Simulation summary

LDA predicts that a neutral Cu-on-Y antisite in CuNi3Y2 (P63/mmc) (36-atom cell, chemical potentials of the pure elements) (remark: doubtful: it includes the strain energy of another functional's geometry) has a defect formation energy of 1.1 eV.

r²SCAN predicts that neutral H at an interstitial site in PtIr5Hf2 (Pbam) (32-atom cell, chemical potentials of the pure elements) has a defect formation energy of 0.2 eV.

r²SCAN predicts that a neutral Nb-site vacancy (site 2 of 5) in SnAl3Nb12 (Pmmm) (32-atom cell, chemical potentials of the pure elements) has a defect formation energy of 2.1 eV.

PBEsol gives a neutral C-site vacancy in Cr2Hf4CN5 (P-3m1) (48-atom cell, chemical potentials of the pure elements) a defect formation energy of 1.9 eV.

r²SCAN gives a neutral Y-on-Pt antisite (next to 4 Mg and 8 Pt) in Pt6YMg (P4/mmm) (32-atom cell, chemical potentials of the pure elements) a defect formation energy of -1.5 eV.

r2SCAN+D4 predicts that a neutral N-site vacancy (site 1 of 3) in Ga2In3N5 (Imm2) (30-atom cell, chemical potentials of the pure elements) has a defect formation energy of 2.6 eV.

r²SCAN gives a neutral Co-on-Pt antisite in PtCoFe2B2 (Fmm2) (36-atom cell, chemical potentials of the pure elements) a defect formation energy of -0.4 eV.

PBEsol gives a neutral Sb-on-Hf antisite in ZrHfCa2Sb4 (P2/m) (32-atom cell, chemical potentials of the pure elements) a defect formation energy of 2.1 eV.

r2SCAN+rVV10 gives a neutral O-site vacancy (site 2 of 2) in BiZn2ScO6 (R3) (40-atom cell, chemical potentials of the pure elements) a defect formation energy of 2.8 eV.

HSE06 predicts that neutral H at an interstitial site in IrWNb6 (Amm2) (32-atom cell, chemical potentials of the pure elements) (remark: doubtful: it includes the strain energy of another functional's geometry) has a defect formation energy of -0.3 eV.

r²SCAN gives a neutral Ta-site vacancy in RhRu2Ta (P4/mmm) (32-atom cell, chemical potentials of the pure elements) a defect formation energy of 4.9 eV.

HSE06 gives a neutral W-site vacancy (site 1 of 5) in Mo3W5 (Pmm2) (supercell size: 32 atoms, chemical potential limit: W-rich) (remark: doubtful: it includes the strain energy of another functional's geometry) a defect formation energy of 4.1 eV.

r²SCAN predicts that a neutral Li interstitial in half-Heusler NbIrGe (F-43m) (24-atom cell, from the pure elements) has a defect formation energy of 0.4 eV.

PBEsol gives a neutral Au vacancy in Sr2AuBi (P4/mmm) (32-atom cell, from the pure elements) a defect formation energy of 0.7 eV.

HSE06 predicts that neutral C at an interstitial site in Zn3Cu2 (Fdd2) (supercell size: 30 atoms, chemical potential limit: Zn-rich) (remark: doubtful: it includes the strain energy of another functional's geometry) has a defect formation energy of 3.9 eV.

r2SCAN+rVV10+SOC predicts that a neutral Pd-site vacancy (site 2 of 7) in BiPd14Pt (Amm2) (32-atom cell, chemical potentials of the pure elements) (remark: doubtful: it includes the strain energy of another functional's geometry) has a defect formation energy of 1.4 eV.

BEEF-vdW predicts that a neutral Fe-site vacancy (site 2 of 3) in Fe9NbTa2 (R-3m) (36-atom cell, chemical potentials of the pure elements) (remark: doubtful: it includes the strain energy of another functional's geometry) has a defect formation energy of 2.0 eV.

PET-MAD-S 1.6 (machine-learned potential) predicts that a neutral Hf-site vacancy in a sheet of PtHfSe2Te2 (36-atom cell, chemical potentials of the pure elements) has a defect formation energy of 5.2 eV.

r²SCAN gives a neutral Pd-on-Ni antisite (4-fold site) in Ni3PdLa2As4 (P-4m2) (30-atom cell, chemical potentials of the pure elements) a defect formation energy of -0.6 eV.

PBEsol predicts that a neutral Rh-site vacancy in Rh2Ir3 (I4/mmm) (supercell size: 25 atoms, chemical potential limit: Rh-rich) has a defect formation energy of 2.2 eV.

r²SCAN predicts that neutral He at an interstitial site in WZrGe (Pnma) (24-atom cell, chemical potentials of the pure elements) has a defect formation energy of 4.2 eV.

PBEsol gives a neutral P-on-Fe antisite in filled skutterudite Fe4ThP12 (34-atom cell, chemical potentials of the pure elements) a defect formation energy of 5.2 eV.

r2SCAN-L gives a neutral La-on-Co antisite in CoRuLaB2 (I-4m2) (25-atom cell, chemical potentials of the pure elements) (remark: doubtful: it includes the strain energy of another functional's geometry) a defect formation energy of 5.2 eV.

optB88-vdW predicts that a neutral La-site vacancy in Ru2LaGeN (Cmcm) (30-atom cell, chemical potentials of the pure elements) (remark: doubtful: it includes the strain energy of another functional's geometry) has a defect formation energy of 4.2 eV.